Simulation summary

| Crystal | Space group | Case | Functional | Remark | Result |
|---|---|---|---|---|---|
| CoZn2Si (cobalt zinc silicide) | P1, No. 1 | - | r²SCAN | the magnetic order is undecided | largest atom-resolved magnetic moment 0.60 μ_B; Js 0.02 T; magnitude of the spin polarization at the Fermi level 5 %; energy of the lowest non-ferromagnetic order relative to the ferromagnetic state 0.0 meV per magnetic atom |
| YBiHfO5 (yttrium bismuth hafnium oxide) | P21/c, No. 14 | - | r2SCAN+rVV10 | - | computed smallest direct band-gap energy Eg,dir 3.27 eV |
| NaSrSb (sodium strontium antimonide) | P63/mmc, No. 194 | - | HSE06 | - | computed smallest direct band-gap energy Eg,dir 1.20 eV |
| CuMoO4 (copper molybdenum oxide) | Cmcm, No. 63 | - | r2SCAN+U | - | theoretical density 4.84 g/cc; energy relative to competing phases 49 meV/atom |
| Ca4VO5 (calcium vanadium oxide) | R-3m, No. 166 | - | r²SCAN | - | E(lowest collinear) − E(spin spiral) 0.0 meV per magnetic atom; canting angle from collinear alignment of the spin spiral's closest spins that rotate relative to each other 0.00 °; spin-spiral twist rate q 0 ° per nm |
| Co2NbMoS6 (cobalt niobium molybdenum sulfide) | C2/m, No. 12 | - | r2SCAN+rVV10 | the magnetic order is undecided | net spin moment 0.04 μB per atom |
| Ag2PbCdO4 | C2/m | - | r2SCAN with spin-orbit coupling | - | E_inv (r2SCAN, negative for inverted bands) 0.24 eV |
| AuIrO4 (gold iridium oxide) | C2/m, No. 12 | - | r2SCAN+rVV10 | - | volume per atom 12.9 Å3/atom |
| intermetallic Fe2AlSn | P4/nmm, No. 129 | - | r²SCAN | the magnetic order is undecided | largest atom-resolved magnetic moment 2.77 μ_B; Js 0.86 T; magnitude of the spin polarization at the Fermi level 31 %; energy of the lowest non-ferromagnetic order relative to the ferromagnetic state 2 meV per magnetic atom |
| RhZrSbSe5 | Pm, No. 6 | spin polarization neglected | r2SCAN+rVV10 | - | theoretical density 5.76 g/cc; atomization energy per atom 4.30 eV/atom |
| Ta2B (tantalum boride) | I4/mcm, No. 140 | - | r²SCAN | - | shear modulus 193.3 GPa; modulus of elasticity in tension 465 GPa |
| Sc2SbSe | Pmmn | (012) surface | r²SCAN | - | surface energy per unit area 0.91 J/m² |